DFT results

Formula; Symmetry; Case; Theory; Result
orthorhombic Zr3IrN; Cmcm, no. 63; -; r2SCAN; cell volume per atom 17 Å3/atom
Ca2BN2F; Pnma; -; r2SCAN; "shear modulus 31 GPa; tensile modulus 84 GPa"
rhombohedral Rh4Sb3Te5(10-11) surface; R3, no. 146; -; PET-MAD; E_ads(CO2, molecular) (MLIP energies and geometries) -0.25 eV
Mg3MnTe4; I-42m; (102) surface; r2SCAN+rVV10; surface energy per unit area 0.5 J m⁻²
orthorhombic AgPtAsS2(010) surface; Cmc21, no. 36; -; r2SCAN; adsorption energy of intact CH4 (r²SCAN) -0.14 eV
ZrTe3; P21/m; -; r2SCAN+rVV10; "elongation of the crystal's equilibrium form 1.88; flatness of the crystal's equilibrium form 1.65; dominant facet family's share of the equilibrium crystal shape (ECS) area 43 %; average surface energy of the equilibrium crystal shape 0.33 J m⁻²; energy of formation of a 5 nm nanocrystal -0.740 eV/atom; equilibrium morphology sphericity 0.80"
orthorhombic Sr3Cu4Ge4(013) surface; Immm, no. 71; -; r2SCAN+rVV10; surface energy per unit area 1.1 J m⁻²
orthorhombic Y3Ge5; Fdd2, no. 43; -; r2SCAN, with faces that a learned potential relaxed and DFT didn't; 5 nm particle formation energy from slabs optimized with a machine learning potential rather than DFT -0.585 eV/atom